DFT results

BEEF-vdW predicts that Ba3Sr2Pd (space group Immm) has a density of states within about 0.4 eV of the Fermi level of 1.094 states/eV per atom.
DFT (r2SCAN) gives a neutral Al vacancy (5-fold site) in CaPtAuAl2 (space group P4/nmm) (30-atom cell) a density of states within about 0.4 eV of the Fermi level of 0.462 states/eV per atom.
HSE03 predicts that a neutral Ta-on-Hf antisite in HfTa5C6 (space group P-3m1) (48-atom cell) has a density of states within about 0.4 eV of the Fermi level of 0.262 states/eV per atom.
hybrid DFT (HSE06) predicts that Ta incorporated on the Sc sublattice (TaSc) in trigonal BaSc2S3 (space group No. 164) (substituted fraction x = 1/8) (remark: doubtful) has a density of states within about 0.4 eV of the Fermi level of 0.333 states/eV per atom.
MS-B86bl gives Au incorporated on the Cu sublattice (AuCu) (site 3 of 4) in rhombohedral NiCu3 (space group No. 166) (doped with 16.7% gold) a density of states within about 0.4 eV of the Fermi level of 0.691 states/eV per atom.
DFT (r2SCAN) predicts that Pd incorporated on the Pt sublattice (PdPt) (next to 10 Pt and 2 W) in tetragonal WPt8 (space group No. 139) (substituted fraction x = 1/24) has a density of states within about 0.4 eV of the Fermi level of 0.787 states/eV per atom.
vdW-DF-cx gives Cu incorporated on the Zn sublattice (CuZn) (next to 4 Ru and 8 Zn) in monoclinic RuAg2Zn5 (space group No. 12) (substituted fraction x = 1/20) a density of states within about 0.4 eV of the Fermi level of 0.344 states/eV per atom.
hybrid DFT (HSE06) predicts that tetragonal Mg2Rh2Si (space group No. 127) has a density of states within about 0.4 eV of the Fermi level of 0.316 states/eV per atom.
rev-vdW-DF2 gives monoclinic ordered Sn0.5Si3.5C (space group No. 8) a density of states within about 0.4 eV of the Fermi level of 0.046 states/eV per atom.
DFT (r2SCAN) gives tetragonal TiNi4P2 (space group No. 136) a density of states within about 0.4 eV of the Fermi level of 0.734 states/eV per atom.
DFT (r2SCAN) predicts that tetragonal La3Y12Sc (space group No. 123) has a density of states within about 0.4 eV of the Fermi level of 1.613 states/eV per atom.
r2SCAN+SOC predicts that In incorporated on the Zn sublattice (InZn) in cubic UNi4Zn (space group No. 216) (substituted fraction x = 1/4) has a density of states within about 0.4 eV of the Fermi level of 1.248 states/eV per atom.
DFT (PBEsol) predicts that Au incorporated on the W sublattice (AuW) in epsilon-W2C (substituted fraction x = 1/18) has a density of states within about 0.4 eV of the Fermi level of 0.484 states/eV per atom.
MS-B86bl predicts that a neutral Zn-on-Ge antisite in Cu9Zn2Ge (space group P4/mmm) (48-atom cell) has a density of states within about 0.4 eV of the Fermi level of 0.301 states/eV per atom.
DFT (PBEsol) gives orthorhombic TiCu2 (100) (space group No. 63) (thickness t = 11.8 Å) a density of states within about 0.4 eV of the Fermi level of 0.944 states/eV per atom.
TM gives an atomically thin sheet of Fe2Ga2S5 (remark: doubtful: the cells may be in different spin or electronic states, so their differences needn't come from the stated change) a density of states within about 0.4 eV of the Fermi level of 0.239 states/eV per atom.